DFT results

crystal & space group & case & functional & remark & work function [eV] \\
\hline
AgIn & P6/mmm, No. 191 & (10$\bar{1}$0) surface, 18.1 Å film & r2SCAN+SOC & - & 4.1 \\
RhPt$_{2}$Ga$_{2}$ & P$\bar{3}$m1, No. 164 & (10$\bar{1}$1) surface, 8.8 Å film & HSE06 & - & 5.1 \\
NbV$_{2}$C$_{2}$ & R$\bar{3}$m, No. 166 & (11$\bar{2}$0) surface, 7.5 Å film & HSE06 & doubtful & 3.5 \\
Ca$_{2}$CuGe$_{2}$ & C2/m, No. 12 & (010) surface, 6.5 Å film & r²SCAN & - & 3.6 \\
AuHgS & C2/m, No. 12 & (001) surface, 6.5 Å film & PBEsol & doubtful: the k-mesh, or the interpolation on it, may be too coarse & 4.6 \\
TiV$_{2}$WN$_{2}$ & Imm2, No. 44 & (100) surface, 3.9 Å film & HSE06 & - & 3.4 \\
VCo2Ga & Fm-3m & (110) surface, 4.0 Å film & PBEsol & - & 4.7 \\
W$_{4}$Ni$_{3}$ & Cm, No. 8 & (010) surface, 5.3 Å film & WC & doubtful: the cells may differ in a second way, such as a distortion that only some of them made, so their differences needn't come from the stated change & 3.9 \\
ordered NiGa$_{0.8}$Al$_{0.2}$ & P4/mmm, No. 123 & (110) surface, 8.2 Å film & r2SCAN+rVV10 & - & 4.9 \\
HfTa$_{5}$W$_{6}$ & Immm, No. 71 & (001) surface, 20.5 Å film & PBEsol & - & 4.9 \\
NbRuP & Pnma & (010) surface, 7.4 Å film & r²SCAN & - & 4.4 \\
NbSn & Cmcm, No. 63 & (010) surface, 10.2 Å film & PBEsol & - & 4.5 \\
LaIrGa$_{3}$ & I4mm, No. 107 & (100) surface, 8.6 Å film & SCAN+rVV10 & - & 4.1 \\
NbCrN & P4/nmm, No. 129 & (110) surface, 6.4 Å film & r²SCAN & - & 3.7 \\
Sr$_{6}$Rh$_{2}$Ag & P$\bar{3}$1m, No. 162 & (11$\bar{2}$0) surface, 14.7 Å film & PBEsol & - & 2.4 \\
Ir$_{3}$RhIn$_{4}$ & I4/mmm, No. 139 & (100) surface, 11.4 Å film & r2SCAN+SOC & - & 4.8 \\